Computed values

With HSE06, we obtain for Ru4CoAu4 in I4/mmm (-3.6% biaxial strain in the (100) plane, other dimensions held) a density of states N(E) averaged over approximately EF ± 0.2 eV of 0.461 states/eV per atom, a spin polarization near the Fermi level of 11.64 % and a maximum local spin moment of 2.493 Bohr magnetons.
With HSEsol, we obtain for MnGeF6 in No. 2 a maximum local spin moment of 4.461 Bohr magnetons.
Calculations on TaZn7 in No. 225 with HSE06 yield a calculated band gap Eg of 0.00 eV.
Calculations on Dy2Pd3ZnSi4 in No. 115 with r²SCAN yield a ΔEf of -0.80 eV per atom.
With PET-MAD-S 1.6 (machine-learned potential), we obtain for HfTaGaC in P-3m1 a ΔEf of -0.73 eV per atom.
With PBEsol, we obtain for TiMoCo8Al2 in No. 156 a S-wave velocity of the polycrystalline material of 3.323 km s⁻¹ and a θD from the mean sound velocity of 490.6 K.
Calculations on Cd5S2Se3 in No. 139 (-1.2% uniaxial strain along [001]) with r²SCAN yield a total energy per atom referenced to zero strain of 1.152 meV atom⁻¹ and a uniaxial stress (tension positive) of -1.291 GPa.
Calculations on SiSn in P-3m1 (-2% uniaxial strain along [11-20]) with HSE06 (remark: doubtful) yield a calculated band gap Eg of 0.71 eV.
With HSE06, we obtain for Fe2CoNi4 in No. 44 a calculated band gap Eg of 0.00 eV.
With r2SCAN+rVV10, we obtain for TiMoCo4Ag2 in No. 115 a density of states N(E) averaged over approximately EF ± 0.2 eV of 0.542 states/eV per atom.
With OFR2, we obtain for Mo2AsP in Pmm2 a ΔEf of -0.46 eV per atom.
With r²SCAN, we obtain for TiMnRh2 in No. 47 a density of states N(E) averaged over approximately EF ± 0.4 eV of 0.400 states/eV per atom and a maximum local spin moment of 3.802 Bohr magnetons.
Calculations on InGaP2 in No. 160 (R3m order with 38% unlike pairs) with PET-MAD-S 1.6+D3(BJ) (machine-learned potential) yield an energy difference ΔE with respect to the R3m arrangement having 25% dissimilar-atom pairs of 1.044 meV atom⁻¹.
With PBEsol, we obtain for Ir7Pd2 in No. 162 (on the lattice of Ir7Ni2) a density of states N(E) averaged over approximately EF ± 0.2 eV of 1.053 states/eV per atom.
Calculations on Fe3Pd3Ni2 in No. 47 with EAM (force field) yield a lowest optical-branch frequency at the BZ center (negative for an imaginary mode) of 104.8 1/cm.
With PBEsol, we obtain for VZn3 in No. 194 a net magnetization of 0.00 μB/atom.
With PBEsol, we obtain for MnCu3Fe6Al6 in No. 5 (-0.5% biaxial strain in the (010) plane) a V/N of 11.5 A^3/atom.
With WC, we obtain for HfWO5 in No. 6 (-1% biaxial strain in the (001) plane) a calculated band gap Eg of 1.48 eV.
Calculations on Mg2Au2Ga in Immm (+2% biaxial strain in the (010) plane) with BLYP (remark: doubtful: it relaxed to a cell whose proportions differ from the given one's by over 8%) yield a V/N of 20.8 A^3/atom.
With HSE06, we obtain for CaZrWO6 in No. 149 a calculated direct band gap of 5.168 eV.
With rVV10, we obtain for V2TiReS8 in No. 25 (Pmm2 order with 0% unlike pairs) a V/N of 18.3 A^3/atom.
With HSE06+D3, we obtain for C4H6N6O3 in No. 15 a calculated direct band gap of 3.450 eV.
Calculations on CsK2RhO2 in No. 139 (+2% biaxial strain in the (001) plane) with SCAN+rVV10 yield a net magnetization of 0.33 μB/atom.
With LDA, we obtain for C10H16N2O2 in No. 2 (at 1 GPa) (remark: doubtful) an electron effective mass m* of 2.34 mₑ.
With r²SCAN, we obtain for Mg7S2Se2Te3 in No. 160 (-2.25% biaxial strain in the (11-20) plane) a V/N of 27.4 A^3/atom.
With r²SCAN, we obtain for Hf2CrAg in No. 123 a B0 of 133 GPa.
Calculations on Pd4PtSe in C2/m with PBEsol yield a density of 12.92 g cm⁻³, a mean NN distance of 2.546 Å, a unit-cell parameter a of 9.147 Å, a cell parameter along the b axis of 4.338 Å, a cell parameter along the c axis of 5.390 Å and a ∠(a, c) of the conventional cell of 122.8 °.
With AM05, we obtain for YZnAl4 in No. 216 a V/N of 18.6 A^3/atom.
Calculations on hcp Al (+5.4% shear strain between [0001] and [11-20]) with PBEsol (remark: doubtful: the k-mesh, or the interpolation on it, may be too coarse) yield a total energy per atom referenced to zero strain of 2.989 meV atom⁻¹ and a τ of 0.580 GPa.
With LDA, we obtain for MnSe in No. 194 (spins 90° spiral) a calculated band gap Eg of 0.00 eV. Measurements on MnSe (NaCl type, Fm-3m) find a band gap of 2.5 eV.
Calculations on MgTiSi2O7 in No. 5 with rigid-ion Morse (force field) yield a V/N of 10.9 A^3/atom.
Calculations on Ba6Cu5O15 in R32 with HSE06 yield a calculated band gap Eg of 0.00 eV.